First-principles data

Crystal & Symmetry & Case & Method & Ionization energy [eV] \\
\hline
BaV3O8 & P-1, no. 2 & (102) slab, terminated by half a plane of O over O, from the bulk band edges & r2SCAN+U & 6.31 \\
Na2NbO2(AsO4) & C2/c, no. 15 & (001) slab, terminated by half a plane of O over O, NaOAs, Nb, 2 O, O, 2 Na, O, 2 O, Nb, NaOAs, O, 2 O and O, from the bulk band edges & r2SCAN & 7.84 \\
Ba2CoO4 & Pnma, no. 62 & (001) slab, terminated by Ba over 2 O, from the bulk band edges & r2SCAN+U & 4.06 \\
SrMg2NiF8 & Cmmm, no. 65 & (010) slab, terminated by F over F and SrMg2NiF4, from the bulk band edges & HSE06 & 8.53 \\
C6H8MnO4 & C2/c, no. 15 & (31-1) slab, terminated by H (out of HCO) over O (out of H2O), H, H (out of HC), C (out of HC), 2 H (out of H2O), C, H, CO (out of HCO) and MnHC2, from the bulk band edges & r2SCAN+rVV10 & 5.47 \\
AgInAl4Te8 & C2, no. 5 & (001) slab, terminated by half a plane of Te over Te and AgAl, from the bulk band edges & HSE06 & 6.12 \\
Ag2CdSnSeS3 & Cm, no. 8 & (11-2) slab, terminated by Ag over S, from the bulk band edges & r2SCAN+rVV10 & 5.75 \\
sulvanite-type Cu3TaTe4 & - & (100) slab, terminated by half a plane of Cu over 2 Te, from the bulk band edges & HSE06 & 4.76 \\
NiCrO4 & Cmcm & (011) surface, ending in 4 O over Cr, from the bulk band edges & r2SCAN+U & 8.11 \\
α-Zr2O(PO4)2 & - & (20-1) slab, terminated by O over O and P, from the bulk band edges & HSE06 & 9.03 \\
C14H14MnN10 & P2_1/c, no. 14 & (100) slab, terminated by N over N, N (out of HN) and Mn, from the bulk band edges & r2SCAN+rVV10 & 6.07 \\
InTeI & P2_1/c, no. 14 & (100) slab, terminated by I over Te, from the bulk band edges & HSE06 & 6.49 \\